| crystal | symmetry | system | experiment | theory | remark | surface energy [J/m²] |
|---|---|---|---|---|---|---|
| Mg2CdZnO4 | R3m | (11-20) surface, 4.7 Å film | - | MACE-MPA-0+D3(BJ) (machine-learned potential) | - | 1.80 |
| Ti2CN | R-3m | (11-20)-oriented surface, slab thickness = 7.5 Å | - | LDA | doubtful: it includes the strain energy of another functional's geometry | 3.79 |
| WGeSi | I4mm | (110)-oriented surface, slab thickness = 4.6 Å | - | SevenNet-0 (machine-learned potential) | - | 0.99 |
| InGa2N3 | Cmc21 | (100)-oriented surface, slab thickness = 5.0 Å | - | PET-OMat-S (machine-learned potential) | - | 1.56 |
| ScTiN2 | Pmmn | (010)-oriented surface, slab thickness = 8.8 Å | - | MACE-MPA-0 (machine-learned potential) | - | 1.45 |
| rock-salt CsCl | Fm-3m | (001) surface, 3.5 Å film | - | PBE | - | 0.10 |
| Zr2N | P42/mnm | (001)-oriented surface, slab thickness = 8.2 Å | - | LDA | doubtful: it includes the strain energy of another functional's geometry | 2.71 |
| Al2B3As5 | R3m | (11-20)-oriented surface, slab thickness = 7.2 Å | - | PBE | doubtful: it includes the strain energy of another functional's geometry | 0.58 |
| TiW3 | C2/m | (100)-oriented surface, slab thickness = 4.5 Å | - | LDA | doubtful: it includes the strain energy of another functional's geometry | 3.51 |
| L1₁-ordered PtCu | - | (11-20)-oriented surface, slab thickness = 8.2 Å | - | MEAM (force field) | - | 1.96 |
| cubic indium(III) arsenide | F-43m | (110)-oriented surface, slab thickness = 12.9 Å | surface energy 0.43 J/m² (single crystal, (110) face, indentation) | PBEsol | - | 0.54 |
| AlB2N2P | Imm2 | (100)-oriented surface, slab thickness = 6.4 Å | - | PET-MAD-S 1.6 (machine-learned potential) | - | 2.25 |
| lanthanum copper oxysulfide | P4/nmm | (100)-oriented surface, slab thickness = 5.9 Å | - | SevenNet-l3i5 (machine-learned potential) | - | 0.72 |
| Sr3As4 | Fdd2 | (010)-oriented surface, slab thickness = 4.4 Å | - | SevenNet-l3i5 (machine-learned potential) | - | 0.45 |
| lutetium nickel borocarbide | I4/mmm | (100)-oriented surface, slab thickness = 5.1 Å | - | r2SCAN | doubtful: it includes the strain energy of another functional's geometry | 2.54 |
| Ag2GaSn | P-6m2 | (11-20)-oriented surface, slab thickness = 4.8 Å | - | PBEsol | doubtful: it includes the strain energy of another functional's geometry | 0.77 |
| AlCu | Pmmn | (001)-oriented surface, slab thickness = 15.5 Å | - | PET-OMat-S (machine-learned potential) | - | 1.29 |
| MnZn4Se5 | R3m | (11-20)-oriented surface, slab thickness = 4.1 Å | - | MACE-MPA-0 (machine-learned potential) | - | 0.26 |
| Zr2OsCu | P4/mmm | (110)-oriented surface, slab thickness = 6.9 Å | - | MACE-MPA-0 (machine-learned potential) | - | 1.62 |
| CoPtSi2 | Pmc21 | (010)-oriented surface, slab thickness = 17.7 Å | - | PBEsol | - | 2.35 |
| rock salt lithium chloride | - | (001)-oriented surface, slab thickness = 7.6 Å | - | revTPSS | doubtful: it includes the strain energy of another functional's geometry | 0.14 |
| Cd5S3Te2 | I-4m2 | (100)-oriented surface, slab thickness = 4.4 Å | - | PET-OMat-S (machine-learned potential) | - | 0.21 |
| Mg3ZnO4 | P4/mmm | (110)-oriented surface, slab thickness = 6.4 Å | - | rigid-ion Morse (force field) | - | 1.08 |
| Cd2SSe | P3m1 | (11-20)-oriented surface, slab thickness = 6.4 Å | - | PBE+D3(BJ) | doubtful: it includes the strain energy of another functional's geometry | 0.46 |